## LiTlZnBr4 (space group #11)
r²SCAN+rVV10 results
formation energy: -1.18 eV per atom

## YSc2MgO (space group P4/mmm)
r²SCAN results
interband ε2 (0.5 eV): 18
interband ε2 (0.75 eV): 21
interband ε2 (1 eV): 24
interband ε2 (1.25 eV): 20
interband ε2 (1.5 eV): 22
interband ε2 (2 eV): 17

## BaCrS2 (space group #129)
r²SCAN results
electrons per atom (filled shells, Ba 5p): 6.0
band centre from the Fermi level (filled shells, Ba 5p): -14.02 eV
electrons per atom (filled shells, Cr 3d): 4.8
band centre from the Fermi level (filled shells, Cr 3d): -2.64 eV
electrons per atom (filled shells, S 3p): 5.1
band centre from the Fermi level (filled shells, S 3p): -3.92 eV

## Cs2AgHCl6 (space group #136)
r²SCAN+rVV10 results
electron mass (in the ab plane): 2.3 m_e
electron mass (along c): 1.1 m_e